Calculated properties

Calculations on high-temperature monoclinic BiPO4 (300 K) with r2SCAN meta-GGA yield a phonon thermal conductivity (κ_ph) of 3.3 W m⁻¹ K⁻¹, a phonon thermal conductivity of the isotopically pure crystal of 3.3 W m⁻¹ K⁻¹, a κ_L at 100 nm grain size of 2.5 W m⁻¹ K⁻¹, a thermal diffusivity α (lattice only) of 1.6 mm²/s, a volumetric specific heat at constant volume of 2.11 MJ/(m³ K) and a heat-capacity-weighted anharmonic phonon linewidth as a percentage of frequency of 3.3.
Calculations on LaMnSbO6 in P312, #149 (300 K) with r2SCAN+U yield a phonon thermal conductivity (κ_ph) of 8.6 W m⁻¹ K⁻¹, a phonon thermal conductivity of the isotopically pure crystal of 8.6 W m⁻¹ K⁻¹, a κ_L at 100 nm grain size of 5.9 W m⁻¹ K⁻¹, a thermal diffusivity α (lattice only) of 3.7 mm²/s, a volumetric specific heat at constant volume of 2.33 MJ/(m³ K) and a heat-capacity-weighted anharmonic phonon linewidth as a percentage of frequency of 0.97.
Calculations on CaMg2ZnF8 in Cmmm, #65 (600 K) with r2SCAN meta-GGA yield a phonon thermal conductivity (κ_ph) of 3.3 W m⁻¹ K⁻¹, a phonon thermal conductivity of the isotopically pure crystal of 3.3 W m⁻¹ K⁻¹, a κ_L at 100 nm grain size of 3.0 W m⁻¹ K⁻¹, a thermal diffusivity α (lattice only) of 1.0 mm²/s, a volumetric specific heat at constant volume of 3.24 MJ/(m³ K) and a heat-capacity-weighted anharmonic phonon linewidth as a percentage of frequency of 7.1.
Calculations on WTeSe in C2/m (at 600 K) with r2SCAN+rVV10 (remark: metallic, and in good metals electrons carry most of the heat; the lattice part leaves out scattering by electrons, so may be too high) yield a κ_ph ∥ a of 1.9 W m⁻¹ K⁻¹, a κ_L,b of 4.9 W m⁻¹ K⁻¹ and a κ_lat (c axis) of 8.3 W m⁻¹ K⁻¹.
Calculations on LiCu2SbS4 in I-42m, #121 (300 K) with r2SCAN meta-GGA yield a phonon thermal conductivity (κ_ph) of 4.7 W m⁻¹ K⁻¹, a phonon thermal conductivity of the isotopically pure crystal of 4.8 W m⁻¹ K⁻¹, a κ_L at 100 nm grain size of 2.2 W m⁻¹ K⁻¹, a thermal diffusivity α (lattice only) of 2.6 mm²/s, a volumetric specific heat at constant volume of 1.86 MJ/(m³ K) and a heat-capacity-weighted anharmonic phonon linewidth as a percentage of frequency of 3.6.
With r2SCAN+U, we obtain for CoBO3 in R-3c (at 300 K) a phonon thermal conductivity (κ_ph) of 71 W m⁻¹ K⁻¹, a phonon thermal conductivity of the isotopically pure crystal of 71 W m⁻¹ K⁻¹, a κ_L at 100 nm grain size of 33 W m⁻¹ K⁻¹, a thermal diffusivity α (lattice only) of 24 mm²/s, a volumetric specific heat at constant volume of 2.98 MJ/(m³ K) and a heat-capacity-weighted anharmonic phonon linewidth as a percentage of frequency of 0.43.
With r2SCAN meta-GGA, we obtain for LiBC in P63/mmc (at 300 K) a κ_ph ∥ a of 130 W m⁻¹ K⁻¹, a κ_L,b of 130 W m⁻¹ K⁻¹ and a κ_lat (c axis) of 27 W m⁻¹ K⁻¹.
Calculations on Sr2TmRuO6 in P21/c (at 300 K) with r2SCAN meta-GGA yield a phonon thermal conductivity (κ_ph) of 3.4 W m⁻¹ K⁻¹, a phonon thermal conductivity of the isotopically pure crystal of 3.4 W m⁻¹ K⁻¹, a κ_L at 100 nm grain size of 2.6 W m⁻¹ K⁻¹, a thermal diffusivity α (lattice only) of 1.3 mm²/s, a volumetric specific heat at constant volume of 2.51 MJ/(m³ K) and a heat-capacity-weighted anharmonic phonon linewidth as a percentage of frequency of 2.7.
With r2SCAN meta-GGA, we obtain for CaPdF6 in R-3, #148 (300 K) a κ_ph ∥ a of 1.6 W m⁻¹ K⁻¹, a κ_L,b of 1.6 W m⁻¹ K⁻¹ and a κ_lat (c axis) of 2.2 W m⁻¹ K⁻¹.
Calculations on In2VTe4 in P-3m1 (at 300 K) with r2SCAN+rVV10 yield a phonon thermal conductivity (κ_ph) of 5.8 W m⁻¹ K⁻¹, a phonon thermal conductivity of the isotopically pure crystal of 5.9 W m⁻¹ K⁻¹, a κ_L at 100 nm grain size of 3.2 W m⁻¹ K⁻¹, a thermal diffusivity α (lattice only) of 4.7 mm²/s, a volumetric specific heat at constant volume of 1.22 MJ/(m³ K) and a heat-capacity-weighted anharmonic phonon linewidth as a percentage of frequency of 1.1.
With r2SCAN meta-GGA, we obtain for Zn3BeSe4 in P-43m, #215 (600 K) a phonon thermal conductivity (κ_ph) of 7.0 W m⁻¹ K⁻¹, a phonon thermal conductivity of the isotopically pure crystal of 7.2 W m⁻¹ K⁻¹, a κ_L at 100 nm grain size of 4.3 W m⁻¹ K⁻¹, a thermal diffusivity α (lattice only) of 3.7 mm²/s, a volumetric specific heat at constant volume of 1.90 MJ/(m³ K) and a heat-capacity-weighted anharmonic phonon linewidth as a percentage of frequency of 1.9.
With r2SCAN meta-GGA, we obtain for IrO2F in Cc, #9 (300 K) (remark: metallic, and in good metals electrons carry most of the heat; the lattice part leaves out scattering by electrons, so may be too high) a phonon thermal conductivity (κ_ph) of 21 W m⁻¹ K⁻¹, a phonon thermal conductivity of the isotopically pure crystal of 21 W m⁻¹ K⁻¹, a κ_L at 100 nm grain size of 12 W m⁻¹ K⁻¹, a thermal diffusivity α (lattice only) of 7.7 mm²/s, a volumetric specific heat at constant volume of 2.73 MJ/(m³ K) and a heat-capacity-weighted anharmonic phonon linewidth as a percentage of frequency of 1.2.